Simulation summary

Within r2SCAN with spin-orbit coupling, HfBrCl (P-3m1) is found to have a r²SCAN spin-splitting energy ΔE at the VBM of 0.000 meV, a Rashba parameter at the VBM (r2SCAN) of 0.00 eV Å, a CBM spin splitting (r2SCAN) of 0.000 meV, a Rashba parameter at the conduction band minimum (r2SCAN) of 0.00 eV Å and a valence-band-edge valley splitting calculated with r²SCAN of 0.000 meV.
Within VASP (PBEsol with hybrid band edges), a crystal of MoTe2 with niobium doping of 10^20.35 per cm³, thermally annealed at 675 °C following 800 °C growth at anion share 0.6 under hydrogen at 10^−4 bar (remark: in holes, at the solubility limit) is found to have a log10 of the doping limit in cm⁻³ of 20.88.